Calculated properties

Within LAK on r2SCAN geometries, an O atom (bonded to 2 In and 2 Ga at 1.91 to 2.22 Å) in a-InGaZnO4 cooled at a rate of 3 × 10¹² K/s (non-defective cell, melt-quench realization 3) (remark: such values missed their lab check; a learned potential made the glass; the sign means little, as η is near 1) is found to have a C_Q (e²qQ/h) of ¹⁷O of -2.86 MHz.